Computed values

Mn₃Fe (#1), (011)-oriented surface, slab: large
functional: BEEF-vdW, on RPBE's structures
remark: relaxed again to a volume 10% smaller than its try's
BEEF-vdW nitrogen adsorption energy E_ads: -1.44 eV

VW (#65), (010)-oriented surface, slab: large
functional: BEEF-vdW, on RPBE's structures
BEEF-vdW nitrogen adsorption energy E_ads: -2.29 eV
BEEF-vdW oxygen adsorption energy E_ads: -2.25 eV
BEEF-vdW adsorption energy of N relative to that of O: -0.04 eV